BaAg₂Sb₂ [P4/nmm, No. 129], (110) surface plane, 4.8 Å film
functional: optB88-vdW
E_vac − E_F: 3.95 eV

WMoAl₁₀ [P312, No. 149], neutral W on the Al site (site 2 of 5), 36-atom cell, from the pure elements
functional: MACE-MPA-0 (machine-learned potential)
E_f: 0.30 eV